Calculated properties

Q: What does r2SCAN+rVV10 give for initially bare Al(110), after adsorbing 1.1 I per nm² (0.90 nm² cell) (remark: from a provisional projection)?
A: The mean ICOHP of the intact Al–Al back bonds before modification, for surface Al bonded to 1 I of the added atoms is -2.21 eV and the average back-bond ICOHP to Al after surface modification (unbroken bonds, surface Al with 1 added I) is -2.07 eV.